Calculated properties

Compound	Symmetry	System	Method	Calculated band gap [eV]
tetragonal VRuPd2	P4/mmm, no. 123	-	hybrid DFT (HSE06)	0.00
ZrSnPt3Se10	P3m1	+0.8% biaxial strain in the (0001) plane	r2SCAN+D3(BJ)	0.00
orthorhombic HfTa4Mo	Amm2, no. 38	in the unit cell of Ta4NbMo	TM	0.00
CsKMoBr6	F-43m	-	hybrid DFT (HSE06)	0.00
monoclinic Ga2Al4Sb5As	Cm, no. 8	-	HSE06@PBE	1.07
orthorhombic Sn3Si6C	Imm2, no. 44	-	hybrid DFT (HSE06)	0.00
cubic AsTe	Fm-3m, no. 225	-	DFT (r2SCAN)	0.00
orthorhombic Cd2SbPO6	Cmcm, no. 63	-	hybrid DFT (HSE06)	4.01